With DFT (r2SCAN), we obtain for the Mg-Ga-Al compound Mg2Ga2Al (I4/mmm) a density of 3.86 g/cm³, an energy relative to the most stable decomposition products of 129 meV/atom, an atomisation energy per atom of 2.55 eV/atom and an electronic density of states at the Fermi level N(E_F) of 0.35 per eV per atom.
Calculations on Li4BN2(N3) (R-3m) with DFT (r2SCAN) yield a density of 1.55 g/cm³ and an atomisation energy per atom of 4.19 eV/atom.
As measured, GeF2 (P212121) has a cohesive energy of 4.19 eV per atom (heats of formation). As measured, GeF2 (orthorhombic, P212121) has a density of 3.64 g/cm³ (298 K). Calculations on GeF2 (P41212) with DFT (r2SCAN) yield a density of 3.72 g/cm³, an energy relative to the most stable decomposition products of 12 meV/atom and an atomisation energy per atom of 4.05 eV/atom.
Calculations on KTa(BO3)2 (R-3) with DFT (r2SCAN) yield a density of 4.47 g/cm³, an energy relative to the most stable decomposition products of 13 meV/atom and an atomisation energy per atom of 6.59 eV/atom.
With DFT (r2SCAN), we obtain for the lutetium aluminum fluoride Lu3Al2F15 (R-3c) a density of 4.87 g/cm³, an energy relative to the most stable decomposition products of 42 meV/atom and an atomisation energy per atom of 5.81 eV/atom.
Calculations on ZnIBr2Cl (C2/c) with r²SCAN+rVV10 yield a density of 3.92 g/cm³, an energy relative to the most stable decomposition products of 33 meV/atom and an atomisation energy per atom of 2.18 eV/atom.
Calculations on the strontium chromium molybdenum oxide Sr2CrMoO6 (Fm-3m) with DFT (r2SCAN) yield a density of 5.83 g/cm³, an atomisation energy per atom of 5.75 eV/atom and an electronic density of states at the Fermi level N(E_F) of 0.21 per eV per atom.
Calculations on ordered MnSe0.5S0.5 (P4/nmm) with DFT (r2SCAN) yield a density of 4.92 g/cm³, an energy relative to the most stable decomposition products of 54 meV/atom and an atomisation energy per atom of 3.96 eV/atom.
With DFT (r2SCAN), we obtain for the strontium yttrium silver sulfide SrYAgS3 (C2/m) a density of 4.52 g/cm³, an energy relative to the most stable decomposition products of 4 meV/atom and an atomisation energy per atom of 4.82 eV/atom.
With r²SCAN+rVV10, we obtain for the sodium copper phosphide NaCu4P2 (R-3m) a density of 5.46 g/cm³, an energy relative to the most stable decomposition products of 37 meV/atom, an atomisation energy per atom of 3.76 eV/atom and an electronic density of states at the Fermi level N(E_F) of 0.22 per eV per atom.
Calculations on KHgBrCl (I4/mmm) with r²SCAN+rVV10 yield a density of 5.02 g/cm³, an energy relative to the most stable decomposition products of 164 meV/atom and an atomisation energy per atom of 2.34 eV/atom.
Experiment gives LaNbO4 (C2/c) a density of 5.906 g/cm³ (monoclinic, powder, X-ray density, XRD unit cell). With DFT (r2SCAN), we obtain for fergusonite LaNbO4 (C2/c) a density of 5.85 g/cm³ and an atomisation energy per atom of 7.05 eV/atom.
Calculations on TlOCl (Pmmn) with vdW-DF3-opt2 yield a density of 6.66 g/cm³.
Calculations on the barium magnesium germanide Ba3Mg8Ge6 (I4/mmm) with DFT (r2SCAN) yield a density of 4.07 g/cm³, an energy relative to the most stable decomposition products of 4 meV/atom, an atomisation energy per atom of 3.05 eV/atom and an electronic density of states at the Fermi level N(E_F) of 0.05 per eV per atom.
Calculations on the sodium lithium cobalt fluoride NaLi2CoF6 (P1) with r²SCAN+U yield a density of 3.29 g/cm³.
Calculations on the cesium barium lanthanum fluoride CsBaLaF6 (I4mm) with DFT (r2SCAN) yield a density of 4.81 g/cm³, an energy relative to the most stable decomposition products of 71 meV/atom and an atomisation energy per atom of 5.31 eV/atom.
Calculations on the Ba-Tl-In-Sn compound Ba5Tl2In3Sn (P-6m2) with DFT (r2SCAN) yield a density of 6.46 g/cm³, an energy relative to the most stable decomposition products of 40 meV/atom, an atomisation energy per atom of 2.86 eV/atom and an electronic density of states at the Fermi level N(E_F) of 0.32 per eV per atom.
Calculations on the lithium nickel silicide Li6NiSi2 (R-3m) with DFT (r2SCAN) yield a density of 1.84 g/cm³, an atomisation energy per atom of 2.80 eV/atom and an electronic density of states at the Fermi level N(E_F) of 0.273 per eV per atom.
As measured, Li2O2 (P63/mmc) has a density of 2.36 g/cm³ (given as specific gravity). With DFT (r2SCAN), we obtain for the lithium oxide Li2O2 (P-6m2) a density of 2.33 g/cm³, an energy relative to the most stable decomposition products of 31 meV/atom and an atomisation energy per atom of 3.71 eV/atom.
Calculations on Zn2PCl (P-4m2) with r²SCAN+rVV10 yield a density of 3.84 g/cm³ and an atomisation energy per atom of 2.72 eV/atom.
With DFT (r2SCAN), we obtain for the calcium thallium arsenide Ca3TlAs3 (Pnma) a density of 4.95 g/cm³, an energy relative to the most stable decomposition products of 51 meV/atom and an atomisation energy per atom of 3.47 eV/atom.
In the lab, AuCl (I41/amd) shows a density of 7.8 g/cm³ (293 K, pycnometry). Calculations on the gold chloride AuCl (P42/ncm) with vdW-DF-cx yield a density of 7.83 g/cm³ and an energy relative to the most stable decomposition products of 40 meV/atom.
With DFT (r2SCAN), we obtain for the sodium zirconium fluoride Na2ZrF6 (P-31m) a density of 3.36 g/cm³, an energy relative to the most stable decomposition products of 16 meV/atom and an atomisation energy per atom of 5.09 eV/atom.
Calculations on KWO2N (Pbcm) with r²SCAN+rVV10 yield a density of 5.31 g/cm³, an energy relative to the most stable decomposition products of 52 meV/atom and an atomisation energy per atom of 5.74 eV/atom.